Simulation summary

Crystal; System; Method; Remark; Result
N diffusion along the Σ9 (114)[1-10] STGB in bcc Mo; -; r²SCAN; this method missed its lab check; "diffusion barrier of interstitial N along [1-10] 1.31 eV; diffusion barrier of interstitial N along [22-1] 2.92 eV"
diffusion of N along the (11-23)[1-100] symmetric tilt GB in hcp Ru; -; GGA-PBEsol; the same calculation in r2SCAN missed its lab check; "diffusion barrier of interstitial N along [1-100] 0.75 eV; diffusion barrier of interstitial N along [11-2-2] 1.07 eV"
N diffusion in the Σ9 symmetric tilt grain boundary of fcc Cu with (221) boundary plane and [1-10] tilt axis; -; GGA-PBEsol; the same calculation in r2SCAN missed its lab check; "diffusion barrier of interstitial N along [1-10] 0.25 eV; diffusion barrier of interstitial N along [11-4] 1.12 eV"
N diffusion along the coincidence interface of W(001) with TiN(001); 8:9 heterointerface supercell, azimuthal angle 45°, misfit strain of -0.2% and -0.2% accommodated in TiN; RPBE; "the same calculation in r2SCAN missed its lab check; an idealized interface"; "diffusion barrier of interstitial N along [010] 2.23 eV; diffusion barrier of interstitial N along [-100] 2.23 eV"